Calculated properties

NaGaSe2 (I4/mcm), on the lattice of NaGaTe2; DFT (PBEsol); average nearest-neighbor distance ⟨dNN⟩: 2.707 Å; average Se-site bond length (2 nearest neighbors): 2.485 Å